amorphous In-Ga-Zn oxide (In:Ga:Zn = 1:4:1), Ga atom (bonded to 4 O at 1.85 to 1.86 Å), defect-free, quenched sample 8 by HSE06 on r2SCAN geometries (remark: such values missed their lab check; a learned potential made the glass) → C_Q (e²qQ/h) of ⁷¹Ga -12.2 MHz
glassy Ga<sub>2</sub>O<sub>3</sub>, O atom (bonded to 3 Ga; 3.90 Å from the defect) at interstitial H (charge -1; as H on metal; nearest metals Ga at 1.6 Å, Ga at 1.8 Å, Ga at 3.3 Å, Ga at 3.3 Å and Ga at 3.4 Å) by r²SCAN (remark: such values missed their lab check; a learned potential made the glass; usually not the lowest form at this charge) → electric quadrupole coupling constant C_Q of the O-17 nucleus 5.90 MHz, asymmetry parameter η of the electric field gradient tensor 0.36
α-cristobalite SiO2(101) with 4.9 single silanols per nm², band of the symmetric Ge-O stretch of OH bonded to Ge (one mode per cell) at the reacting site before the step Ge-O-H* + Hf(NMe2)4 → Ge-O-Hf(NMe2)3* + HNMe2 (earlier: GeCl4 binds at O-H and loses Cl as HCl, then H2O replaces the grafted group's Cl with OH, releasing HCl (three times)), 1.6 nm² cell by GGA-PBEsol (remark: such values missed their lab check in r2SCAN+rVV10; less sure, as it couples to atoms that were held) → wave number (harmonic) 672 cm^-1
gallium(III) phosphide, Au on the Ga site (AuGa) by DD-RSH-CAM (remark: a further charge may be stable) → most positive stable charge state 0.00 e, lowest stable defect charge state -2 e
[TeO(C<sub>2</sub>H<sub>5</sub>NO<sub>2</sub>)(OH)<sub>2</sub>] dissolved in water, seesaw, singlet, ligand bound by 1 carboxyl O, protonated at amine N; ligand, in any protonation state: glycinate by ωB97M-V/SMD//B3LYP-D4 with no outer waters → intrinsic atomic orbital partial charge on tellurium 2.06 e, q<sub>IAO</sub>(gly) 0.02 e, mean IAO fragment charge per hydroxido ligand -0.50 e, O(oxo) IAO charge -1.07 e, most positive H atomic charge (IAO) 0.406 e
TiSi2 [Fddd], free-standing 1.24 nm thick (010) film, with a the shortest axis and c the longest, 18 atomic layers, both faces Si-terminated and cut 0.72 Å above the next Ti layer, with 4.9 H atoms/nm² adsorbed in an ordered layer on the top face, 300 K, current along [100] by PBEsol on rescaled r2SCAN geometries (remark: not checked against measurements) → G<sub>ball</sub>/W (ΔE<sub>F</sub> = -0.2 eV) 8.58 G₀/nm, G<sub>ball</sub>/W (ΔE<sub>F</sub> = -0.1 eV) 8.09 G₀/nm, G<sub>ball</sub>/W (ΔE<sub>F</sub> = +0.1 eV) 7.62 G₀/nm, G<sub>ball</sub>/W (ΔE<sub>F</sub> = +0.2 eV) 7.11 G₀/nm
zinc(II) oxide, H-Ag pair (H<sub>i</sub>–Ag<sub>Zn</sub>), Q = +1, S = 1/2, point group ~Cs by DD-PBE0 on HSE06 geometries (remark: sensitive to the k-mesh) → total spin-up minus spin-down population of the Ag atoms 0.39 electrons, total spin-up minus spin-down population of the H atoms -0.01 electrons, total spin-up minus spin-down population of the O atoms 0.60 electrons, total spin-up minus spin-down population of the Zn atoms 0.02 electrons
otherwise clean Si(001)-(2×1) with a Ge top layer, reaction SiHCl2* → SiCl2* + H* (decomposition of an adsorbed fragment; the group's H moves to a surface Ge atom that is two bonds from its site) at the two atoms of one dimer (Ge-SiHCl2 and Ge-H), A = 2.36 nm² per surface cell by r2SCAN+rVV10 (remark: a bare dimer is flat rather than buckled in some state; the reference surface relaxed to a lower form) → d(H-Ge) of the new bond, product 1.54 Å
anatase TiO2 [I41/amd], vanadium (V, which isn't a vacancy) on Ti's site, charge -1, spin 1, about C2v symmetry, nucleus: V with 6 O at 1.93 to 2.07 Å, part of the defect and with the most spin by HSE (remark: transition-metal guests' couplings missed their lab check; the orbital term is left out, and may be large) → ⁵¹V HFC tensor eigenvalue with the smallest absolute value -26.8 MHz, middle ⁵¹V HFC tensor eigenvalue (sorted by absolute value) -184 MHz, A(⁵¹V) principal value (largest in magnitude) -191 MHz, ⁵¹V isotropic HFCC (core polarisation only) -231 MHz
loss of one H atom from adsorbed SiH<sub>3</sub>CH<sub>3</sub> to the Si/Ti-terminated Ti<sub>5</sub>Si<sub>3</sub>(0001) surface, leaving SiH<sub>2</sub>CH<sub>3</sub>* and H* by rev-vdW-DF2 (remark: the program warned about an electronic state; it probably has a faster way to split) → Si-H bond length in the transition state (breaking bond) 2.81 Å, imaginary frequency of the transition state (magnitude, rigid slab) 240 cm^-1, Q<sub>ads</sub>^TS (Bader, net) -1.24 e, E<sub>ZPE</sub>(TS) − E<sub>ZPE</sub>(IS) -0.04 eV
niobium disilicide [P6<sub>2</sub>22, No. 180], free-standing 0.82 nm diameter [10-10] nanowire, 30 atoms per unit cell, composition Nb<sub>10</sub>Si<sub>20</sub> by RPBE on rescaled r2SCAN geometries (remark: its moments gain little, and may vanish with more k-points) → largest atomic moment, m<sub>max</sub> 0.14 μB, lowest site magnetic moment (largest moment taken as positive) 0.00 μB, signed sum of atomic magnetic moments in the 30-atom cell 1.04 μB
glassy In<sub>2</sub>O<sub>3</sub>, In atom (bonded to 5 O; 3.46 Å from the defect) at an O vacancy with one H 2.1 Å away (charge -1; as H on metal; the missing O was bonded to 3 In; the metals nearest to the vacant site are In at 1.6 Å, In at 1.8 Å, In at 2.1 Å, In at 3.6 Å and In at 3.8 Å) by r²SCAN (remark: not checked against measurements; a learned potential made the glass; it may ionize in a larger cell; metals trap two of the electrons, and in HSE06 such forms are almost never as stable as charge +1; without the cell's charged background, about 0.2 eV higher per unit of positive charge; with the core hole its sign may differ) → In 1s BE shift (initial state only) vs. mean In BE of the defect-free film 0.11 eV, defect-induced initial-state shift in the In 1s binding energy of the same atom 0.05 eV
OsAl [Pm-3m], Ag migration by the vacancy mechanism, on Os's site, paired with a vacancy of Os by optB86b-vdW on r2SCAN geometries (remark: not checked against measurements; an upper bound; activation energies built on it missed their lab check) → 3D migration barrier 2.97 eV, highest saddle-point energy for solute jumps, relative to the most stable solute–vacancy pair 1.76 eV
a free-standing (011) film of 8 cation layers cut from polar orthorhombic (Pca21) Hf0.5Zr0.5O2, polar axis c, Hf and Zr in alternate planes, bare by r2SCAN+rVV10 (remark: this method missed its lab check; it may have no barrier to the lower form; only metastable) → expansion (+) or contraction (−) of the 7–8 cation layer spacing relative to bulk (numbering starts at the face the polarization points toward) -18.5 %
SiH<sub>4</sub>* + I* → SiH<sub>3</sub>* + HI* on the Si-terminated (10-11) surface of hexagonal MoSi<sub>2</sub> by r2SCAN+rVV10//rev-vdW-DF2 (remark: not checked against measurements; the surface itself rearranges) → Δ<sub>r</sub>E for separately adsorbed species 0.69 eV
amorphous In-Ga-Zn-O (In:Ga:Zn = 10:1:1), In atom (with a share of the trapped electrons; neighbours O at 2.14, 2.14, 2.17 and 2.20 Å; nearest metal Ga at 2.76 Å; 1.41 Å from the defect) at an O vacancy (charge 0; the missing O was bonded to 2 In, 1 Ga and 1 Zn; nearest metals In at 1.4 Å, Ga at 1.7 Å, In at 2.5 Å, Zn at 2.6 Å and In at 3.5 Å) by LAK ΔSCF on r2SCAN geometries (remark: not checked against measurements; a learned potential made the glass) → indium 3d core-level binding energy minus its mean value in the film without defects -0.68 eV
H-terminated Ge(001)-(2×1), reaction Ga(CH3)3(g) + H* → Ga(CH3)2* + CH4(g) (exchange with a surface group; the two bonds swap partners) at a surface Ge atom, A = 2.56 nm² per surface cell by rev-vdW-DF2//r2SCAN+rVV10 (remark: not checked against measurements) → adsorption energy of the reactant before it reacts (negative values mean binding) -0.41 eV, energy change on going from the separated reactants to the separated products -1.16 eV, energy of the adsorbed products relative to the separated reactants, before desorption -1.29 eV, ΔE<sub>des</sub> of the gaseous product 0.13 eV
P21/c-ZrO<sub>2</sub>, in-plane lattice fixed to the polar phase's (011) plane at -3% biaxial strain, most stable orientation of this phase by LDA (remark: not checked against measurements) → relative energy with respect to the ferroelectric Pca2_1 film -80.2 meV per formula unit
adsorbed Al monomer on compressively strained Ir(111) (3%, biaxial) by r2SCAN+rVV10 (remark: this method missed its lab check on metal adatoms) → energy change on adsorbing an isolated atom on the surface (negative if bound) -4.468 eV
2H-MoTe<sub>2</sub> (space group P63/mmc) with Br replacing 1% of the Te atoms (2.6×10²⁰ cm⁻³), bulk layered crystal, periodic neutral dopants, undoped r2SCAN+rVV10 lattice, site symmetry m, no SOC by TASK on r2SCAN+rVV10 geometries (remark: not checked against measurements; another form is close in energy, and other methods may prefer it) → conduction valley energy at K relative to the CB edge, undoped host 0.026 eV, doping-induced change in the K conduction-valley energy relative to the CBM -0.005 eV, energy separation of the K valence valley below the VBM in the pristine host 0.038 eV, shift on doping of the K hole-valley depth below the valence band maximum -0.004 eV
H<sub>3</sub>O⁺ acid hydrolysis of the Si-H bond in Si(SiH<sub>3</sub>)<sub>2</sub>(OH)-H in aqueous solution (Si cluster model), with 3 extra water molecules treated explicitly, 1 mol L⁻¹ etchant, direct pathway involving no adduct by r2SCAN-D4/SMD//B3LYP-D4 (remark: this method missed its lab check; probably too high, as the hydronium must stay beside the bond) → ΔG‡(25 °C, largest rise from reactants or any earlier minimum) 98.3 kJ mol⁻¹, base-10 logarithm of the per-bond Eyring rate in s⁻¹ at 25 °C and an etchant concentration of 1 mol L⁻¹ -4.4
the intermediate in the aqueous cleavage of the Si-N bond of Si(CH3)3-NHSiH3 (a cluster model of SiCN) by water (helped by NH3), 3 further explicit waters, etchant at 1 mol/L, associative path; at this point: adduct by B3LYP-D4/C-PCM → Si–N distance to the leaving group 1.946 Å, length of the new Si-O bond 2.000 Å, ∠(new ligand–central atom–leaving group) 174 degrees
BHOC(CH<sub>3</sub>)(CHC(CH<sub>3</sub>)(O))(ads) → BOC(CH<sub>3</sub>)(CHC(CH<sub>3</sub>)(O))(ads) + H(ads) on Rh(100) by RPBE//rev-vdW-DF2 (remark: a bond is so stretched that an adsorbate may be little more than its pieces) → forward barrier E<sub>a</sub>,fwd, referenced to the adsorbed reactant 0.01 eV
amorphous gallium zinc oxide with an atomic Ga:Zn ratio of 1:1, Ga atom (neighbours O at 1.84, 1.86 and 1.96 Å; H at 1.55 Å; nearest metal Ga at 3.12 Å; 1.55 Å from the defect) at an O vacancy holding one H (charge 0; as H on metal; the missing O was bonded to 2 Ga and 1 Zn; nearest metals Ga at 1.8 Å, Ga at 1.8 Å, Ga at 3.5 Å, Zn at 3.6 Å and Zn at 3.6 Å) by LAK on r2SCAN geometries (remark: not checked against measurements; a learned potential made the glass; the isotropic part lacks core polarization; this form is never the stable one in HSE06) → isotropic hyperfine coupling a<sub>iso</sub> of gallium-69 159 MHz, smallest-magnitude principal value of the ⁶⁹Ga hyperfine tensor 141 MHz, principal ⁶⁹Ga hyperfine coupling constant of intermediate magnitude 145 MHz, largest-magnitude principal value of the ⁶⁹Ga hyperfine tensor 191 MHz